TiMo8 (space group C2/m), (010) surface, 4.4 Å film by DFT-HSE06 (remark: doubtful: it includes the strain energy of another functional's geometry) => surface energy 3.07 J/m²
YAg2Al (space group No. 225), (110) surface, 7.1 Å film by DFT (LDA) (remark: doubtful: it includes the strain energy of another functional's geometry) => surface energy 1.48 J/m²
YRhGe (space group No. 62), (110) surface, 5.4 Å film by HISS (remark: doubtful: it includes the strain energy of another functional's geometry) => surface energy 1.72 J/m²
HfAu5 (space group No. 12), (110) surface, 14.4 Å film by DFT (LDA) (remark: doubtful: it includes the strain energy of another functional's geometry) => surface energy 2.04 J/m²
GdGa2 (space group No. 191), (11-20) surface, 8.4 Å film by DFT-HSE06 (remark: doubtful: it includes the strain energy of another functional's geometry) => surface energy 1.37 J/m²
Sc3Ru2Co (space group Cmmm), (010) surface, 19.9 Å film by DFT-HSE06 (remark: doubtful: it includes the strain energy of another functional's geometry) => surface energy 2.18 J/m²
bct Sn (space group No. 139), (101) surface, 7.7 Å film by r2SCAN+SOC => surface energy 0.31 J/m² [observed: Sn (I41/amd): mean surface energy = 0.685 J/m² (at the melting point)]
FeRh4 (space group No. 139), (001) surface, 9.2 Å film by MACE-MPA-0 (machine-learned potential) (remark: not the ground state) => surface energy 2.78 J/m²
Ca2Au3Al4Si2 (space group No. 65), (110) surface, 12.2 Å film by DFT (LDA) (remark: doubtful: it includes the strain energy of another functional's geometry) => surface energy 1.21 J/m²
Cd3HgSe4 (space group Pmn21), (110) surface, 11.3 Å film by vdW-DF2 (remark: doubtful: it includes the strain energy of another functional's geometry) => surface energy 0.28 J/m²
RbNaMgO2 (space group No. 15), (001) surface, 9.3 Å film by DFT-r2SCAN => surface energy 0.81 J/m²
WIrCo2 (space group No. 63), (010) surface, 8.9 Å film by DFT-PBEsol => surface energy 3.51 J/m²
MnFeNi2 (space group R3m), (11-20) surface, 3.7 Å film by DFT-PBEsol => surface energy 2.87 J/m²
Y4Ir2Pd (space group No. 166), (10-11) surface, 8.2 Å film by DFT-PBEsol => surface energy 1.45 J/m²
WCuAl (space group No. 151), (0001) surface, 8.5 Å film by r2SCAN+SOC (remark: doubtful: it includes the strain energy of another functional's geometry) => surface energy 1.80 J/m²
ordered Cs0.75Na0.25Te (space group No. 71), (010) surface, 9.7 Å film by SCAN+rVV10 (remark: doubtful: it includes the strain energy of another functional's geometry) => surface energy 0.38 J/m²
SrGaN (space group No. 129), (100) surface, 7.5 Å film by DFT-PBEsol => surface energy 0.95 J/m²
Cu (space group R-3m), (0001) surface, 12.4 Å film by PET-OMat-S (machine-learned potential) => surface energy 1.40 J/m² [observed: Cu (Fm-3m): mean surface energy = 1.65 J/m² (solid-vapor)]
HfRhNiZn (space group I-4m2), (100) surface, 6.0 Å film by r2SCAN+rVV10 => surface energy 2.38 J/m²
Al6PAs5 (space group No. 5), (100) surface, 6.0 Å film by DFT (LDA) (remark: doubtful: it includes the strain energy of another functional's geometry) => surface energy 0.96 J/m²
HgZn4SeTe4 (space group Cm), (010) surface, 4.3 Å film by DFT-r2SCAN => surface energy 0.22 J/m²
Pt3Ga (space group I4/mcm), (101) surface, 11.2 Å film by rev-vdW-DF2 (remark: doubtful: it includes the strain energy of another functional's geometry) => surface energy 1.80 J/m²
Y4Ag2InGa (space group R-3m), (11-20) surface, 10.2 Å film by DFT-r2SCAN => surface energy 1.08 J/m²
BeCu2Br4 (space group No. 121), (100) surface, 14.0 Å film by r2SCAN+SOC (remark: doubtful: it includes the strain energy of another functional's geometry) => surface energy 0.14 J/m²
alpha-LiNbWO6, (100) surface, 9.4 Å film by optB88-vdW (remark: doubtful: it includes the strain energy of another functional's geometry) => surface energy 1.04 J/m²
SrPtAgGa2 (space group No. 129), (100) surface, 6.6 Å film by DFT-PBEsol => surface energy 0.98 J/m²
Sr3Au2In7 (space group No. 12), (100) surface, 5.0 Å film by DFT-HSE06 (remark: doubtful: it includes the strain energy of another functional's geometry) => surface energy 0.60 J/m²
ordered In0.5Ga0.5P (space group No. 156), (11-20) surface, 8.0 Å film by rev-vdW-DF2 (remark: doubtful: it includes the strain energy of another functional's geometry) => surface energy 0.68 J/m²
SrGeN2 (space group No. 14), (001) surface, 10.5 Å film by PET-MAD-S 1.6 (machine-learned potential) => surface energy 1.30 J/m²
Pt3Pd2Zn4 (space group No. 164), (10-10) surface, 11.1 Å film by BLYP (remark: doubtful: it includes the strain energy of another functional's geometry) => surface energy 1.10 J/m²
LaSe2 (space group P21/c), (001) surface, 4.2 Å film by DFT-HSE06 => surface energy 0.41 J/m²
La3Au2As4 (space group C2/m), (010) surface, 8.4 Å film by MACE-MPA-0 (machine-learned potential) => surface energy 0.82 J/m²